Calculated properties

Fe2ZrGa2 (space group I4/mmm) was studied in PBEsol, where its density of states within about 0.2 eV of the Fermi level equals 0.588 states/eV per atom, its spin polarisation near the Fermi level equals -2.39 % and its largest spin moment on one atom equals 2.072 μB. Within HSE06, ZrVS3Se (space group Pm) is found to have a largest spin moment on one atom of 1.169 μB. Within LDA, Co5Ge (space group P-3m1) (under 10 GPa) is found to have a net magnetic moment of 1.08 μB/atom. Within TPSSh, NaSrSb (space group P6_3/mmc) (+1% strain along the [1-100] axis, no transverse cell relaxation) is found to have a calculated smallest direct gap of 0.292 eV, an energy relative to the unstrained cell of 0.301 meV/atom and a uniaxial stress, positive in tension of 0.415 GPa.